Crystal	Space group	Theory	Remark	Result
Zn2(NH2)F3	Pmn21	DFT (r2SCAN)	-	self-trapping energy E_ST of a hole 1.04 eV; self-trapped hole level depth 2.33 eV
orthorhombic Br1 H2 I1	Pmn21	r²SCAN+rVV10	-	self-trapping energy E_ST of a hole 0.22 eV; self-trapped hole level depth 1.26 eV
orthorhombic ordered Rb0.5Na0.5SnOF3	Pnma	DFT (r2SCAN)	-	self-trapping energy E_ST of a hole 1.49 eV; self-trapped hole level depth 3.17 eV
rock-salt SrO	Fm-3m	DFT (r2SCAN)	-	self-trapping energy E_ST of a hole 0.36 eV; self-trapped hole level depth 1.32 eV
monoclinic Br4 Rb2 Si1	P21/m	DFT (r2SCAN)	-	self-trapping energy E_ST of a hole 1.30 eV; self-trapped hole level depth 2.65 eV
(NH4)2C2O4·H2O	Pba2	r²SCAN+rVV10	-	self-trapping energy E_ST of a hole 1.50 eV; self-trapped hole level depth 3.66 eV
monoclinic Ge1 O6 Si2	C2	DFT (r2SCAN)	-	self-trapping energy E_ST of a hole 0.77 eV; self-trapped hole level depth 2.18 eV
hexagonal Na2 O2	P-62m	r²SCAN+rVV10	-	self-trapping energy E_ST of a hole 1.01 eV; self-trapped hole level depth 2.46 eV
monoclinic As3 K1 O5	C2/m	r²SCAN+rVV10	-	self-trapping energy E_ST of a hole 0.83 eV; self-trapped hole level depth 1.93 eV
monoclinic Bi1 Mg1 O6 V1 Zn1	P21/m	DFT (r2SCAN)	-	self-trapping energy E_ST of a hole 0.32 eV; self-trapped hole level depth 0.75 eV
rhombohedral B2 Hf1 Mg1 O6	R-3	DFT (r2SCAN)	-	self-trapping energy E_ST of a hole 0.83 eV; self-trapped hole level depth 2.42 eV
CaSi4O9	C2	DFT (r2SCAN)	-	self-trapping energy E_ST of a hole 1.04 eV; self-trapped hole level depth 2.63 eV; STH level depth on oxygen 2.63 eV
La2WO6	Ccce	DFT (r2SCAN)	-	self-trapping energy E_ST of a hole 0.53 eV; self-trapped hole level depth 1.56 eV
corundum (Al2O3)	-	DFT (r2SCAN)	-	self-trapping energy E_ST of a hole 0.81 eV; self-trapped hole level depth 2.33 eV
tetragonal Be1 N2 Si1	P41212	DFT (r2SCAN)	-	self-trapping energy E_ST of a hole 0.06 eV; self-trapped hole level depth 1.08 eV
orthorhombic C1 Li1 N3 Si3	Cmc21	DFT (r2SCAN)	-	self-trapping energy E_ST of a hole 0.47 eV; self-trapped hole level depth 1.21 eV
LiBO2	P21/c	DFT (r2SCAN)	-	self-trapping energy E_ST of a hole 1.12 eV; self-trapped hole level depth 2.61 eV
monoclinic As2 Mg3 O8	P21/c	DFT (r2SCAN)	-	self-trapping energy E_ST of a hole 1.04 eV; self-trapped hole level depth 2.64 eV; STH level depth on oxygen 2.64 eV
cubic ordered BaHf0.5Ti0.5O3	Fm-3m	DFT (r2SCAN)	-	self-trapping energy E_ST of a hole 0.27 eV; self-trapped hole level depth 1.05 eV
α-Ga2O3	R-3c	DFT (r2SCAN)	-	self-trapping energy E_ST of a hole 0.56 eV; self-trapped hole level depth 1.80 eV
triclinic O41 Te20	P1	DFT (r2SCAN)	-	self-trapping energy E_ST of a hole 1.27 eV; self-trapped hole level depth 2.60 eV
rhombohedral S2 Sm1 Tl1	R-3m	r²SCAN+rVV10	no self-trapped carrier was found	self-trapping energy E_ST of a hole 0.00 eV
monoclinic C12 Cu1 N12 Na11 O12	C2	DFT (r2SCAN)	-	self-trapping energy E_ST of a hole 1.16 eV; self-trapped hole level depth 2.17 eV
tetragonal B1 O4 V1	I-4	DFT (r2SCAN)	-	self-trapping energy E_ST of a hole 0.47 eV; self-trapped hole level depth 1.19 eV
trigonal Cs1 N1 O2	P3121	DFT (r2SCAN)	-	self-trapping energy E_ST of a hole 1.28 eV; self-trapped hole level depth 2.84 eV
tetragonal Be1 O2 Zn1	I-42d	DFT (r2SCAN)	-	self-trapping energy E_ST of a hole 0.22 eV; self-trapped hole level depth 0.95 eV
cubic B4 Hf3 O12	I-43d	DFT (r2SCAN)	-	self-trapping energy E_ST of a hole 0.89 eV; self-trapped hole level depth 2.44 eV
tetragonal F12 Ga1 Rb3 Zn4	I4mm	r²SCAN+rVV10	-	self-trapping energy E_ST of a hole 2.21 eV; self-trapped hole level depth 4.12 eV
RbF	P63/mmc	DFT (r2SCAN)	-	self-trapping energy E_ST of a hole 1.31 eV; self-trapped hole level depth 4.22 eV; hole polaron hopping barrier 0.44 eV
BeGeO3	P63cm	DFT (r2SCAN)	-	self-trapping energy E_ST of a hole 1.02 eV; self-trapped hole level depth 3.29 eV
tetragonal F2 O8 Zn9	P-4m2	r²SCAN+rVV10	no self-trapped carrier was found	self-trapping energy E_ST of a hole 0.00 eV
orthorhombic Ba1 O4 Tm2	Cmcm	DFT (r2SCAN)	-	self-trapping energy E_ST of a hole 0.66 eV; self-trapped hole level depth 1.77 eV